Q: What does DFT (PBEsol) give for LaNOSr (R3m, No. 160) (remark: doubtful: it relaxed to a cell whose proportions differ from the given one's by over 8%)?
A: The highest zone-centre vibration of the computed cell is 461.1 cm⁻¹.

Q: What does DFT (PBEsol) give for BeCdSe2 (P-4m2, No. 115)?
A: The highest zone-centre vibration of the computed cell is 490.8 cm⁻¹.

Task: estimate the r2SCAN meta-GGA result for GeSi5 (P21, No. 4).
Answer: highest zone-centre vibration of the computed cell 500.1 cm⁻¹ and energy of mixing from Ge and Si in the P43212 structure 13.16 meV/atom

Task: estimate the r2SCAN meta-GGA result for In5AsP2SO2 (Pmm2) (remark: doubtful: differences from other cells or methods may come from unequal k-meshes, smearings or other settings).
Answer: highest zone-centre vibration of the computed cell 516.0 cm⁻¹

Task: estimate the PET-OMat-S (machine-learned potential) result for Ag2Si2Yb (Fmmm, No. 69).
Answer: highest zone-centre vibration of the computed cell 488.8 cm⁻¹

Q: What does WC give for Lu4S4SeTe (C2/m, No. 12)?
A: The highest zone-centre vibration of the computed cell is 336.9 cm⁻¹.

Task: estimate the MACE-MPA-0 (machine-learned potential) result for Y2O2Se (I4/mmm).
Answer: highest zone-centre vibration of the computed cell 571.1 cm⁻¹

Task: estimate the r2SCAN+D3(BJ)-ATM result for N2OSi2 (Cc, No. 9).
Answer: highest zone-centre vibration of the computed cell 1016 cm⁻¹

Q: What does r2SCAN meta-GGA give for CsI2Rb (P-6m2, No. 187)?
A: The highest zone-centre vibration of the computed cell is 78.16 cm⁻¹.

Task: estimate the r2SCAN meta-GGA result for cubic ZrO2 (Fm-3m).
Answer: highest zone-centre vibration of the computed cell 691.0 cm⁻¹

Q: What does HSE06 hybrid DFT give for FeGa6Ru (Pmn21, No. 31)?
A: The highest zone-centre vibration of the computed cell is 334.3 cm⁻¹ and the energy of mixing from FeGa3 and RuGa3 in the P42/mnm structure is 4.837 meV/atom.

Task: estimate the DFT (PBEsol) result for In4OSTe4 (Imm2, No. 44).
Answer: highest zone-centre vibration of the computed cell 651.4 cm⁻¹

Task: estimate the DFT-LDA result for CO3Sb (R-3m, No. 166).
Answer: highest zone-centre vibration of the computed cell 1518 cm⁻¹

Q: What does HSE06 hybrid DFT give for AuCoNa2O4 (Cm, No. 8) (+0.75% biaxial strain in the (100) plane)?
A: The highest zone-centre vibration of the computed cell is 694.9 cm⁻¹, the largest spin moment on one atom is 1.741 μB, the energy relative to the unstrained cell is 0.486 meV/atom and the mean in-plane stress, positive in tension is 0.713 GPa.

Q: What does HSE06 hybrid DFT give for Mg2PbSe3 (C2/m, No. 12)?
A: The highest zone-centre vibration of the computed cell is 299.9 cm⁻¹.

Task: estimate the PBEsol0 result for CdHgMgSeTe2 (P1, No. 1).
Answer: highest zone-centre vibration of the computed cell 275.1 cm⁻¹

Q: What does WC give for HgMg3Te4 (P-43m, No. 215)?
A: The highest zone-centre vibration of the computed cell is 276.0 cm⁻¹ and the energy of mixing from HgTe and MgTe in the F-43m structure is 10.60 meV/atom.

Q: What does r2SCAN meta-GGA give for O12Pb3Sr4Zr (P-1, No. 2)?
A: The highest zone-centre vibration of the computed cell is 690.8 cm⁻¹ and the energy of mixing from SrZrO3 and SrPbO3 in the Pnma structure is 1.323 meV/atom.

Q: What does DFT (PBEsol) give for CaO9Sr3Ta2 (P-3m1, No. 164)?
A: The highest zone-centre vibration of the computed cell is 863.9 cm⁻¹.

Task: estimate the r2SCAN meta-GGA result for As2CaN4 (Cc, No. 9).
Answer: highest zone-centre vibration of the computed cell 1002 cm⁻¹

Q: What does r2SCAN meta-GGA give for I2InK (R3m, No. 160)?
A: The highest zone-centre vibration of the computed cell is 112.6 cm⁻¹.

Task: estimate the PET-OMAD-S (machine-learned potential) result for LaMoN3 (P21/m, No. 11).
Answer: highest zone-centre vibration of the computed cell 891.8 cm⁻¹

Q: What does r2SCAN meta-GGA give for GeSi6Sn (Pm, No. 6)?
A: The highest zone-centre vibration of the computed cell is 499.4 cm⁻¹ and the energy of mixing from GeSi3 and SnSi3 in the Pmm2 structure is 9.356 meV/atom.

Q: What does MACE-MPA-0 (machine-learned potential) give for Al4CrCu4W3 (I4mm, No. 107)?
A: The highest zone-centre vibration of the computed cell is 274.5 cm⁻¹ and the energy of mixing from CrCuAl and WCuAl in the P4/nmm structure is 10.94 meV/atom.

Task: estimate the rVV10 result for BrCl3Sr4Te2 (Cm, No. 8).
Answer: highest zone-centre vibration of the computed cell 183.8 cm⁻¹ and energy of mixing from Sr2TeBr2 and Sr2TeCl2 in the P-3m1 structure 5.480 meV/atom

Task: estimate the DFT (PBEsol) result for La4O9Sc2 (Cm, No. 8).
Answer: highest zone-centre vibration of the computed cell 599.0 cm⁻¹

Task: estimate the PET-OMat-S+D3(BJ) (machine-learned potential) result for HfZr2S6 (P-31m).
Answer: highest zone-centre vibration of the computed cell 328.5 cm⁻¹

Q: What does r2SCAN meta-GGA give for zinc-blende BeSe?
A: The highest zone-centre vibration of the computed cell is 609.8 cm⁻¹.

Task: estimate the r2SCAN meta-GGA result for KLiO6Ta2 (Fm-3m, No. 225).
Answer: highest zone-centre vibration of the computed cell 966.1 cm⁻¹

Q: What does r2SCAN meta-GGA give for LiS2SeV (Cm, No. 8)?
A: The highest zone-centre vibration of the computed cell is 513.5 cm⁻¹ and the energy of mixing from LiVSe3 and LiVS3 in the Cm structure is -8.917 meV/atom.

Q: What does HSE06 hybrid DFT give for Hf3N4Se2Zr (Cm, No. 8)?
A: The highest zone-centre vibration of the computed cell is 695.5 cm⁻¹ and the energy of mixing from Hf2N2Se and Zr2N2Se in the P-3m1 structure is 0.224 meV/atom.

Q: What does DFT (PBEsol) give for AcHNaSb (P-6m2, No. 187)?
A: The highest zone-centre vibration of the computed cell is 877.4 cm⁻¹.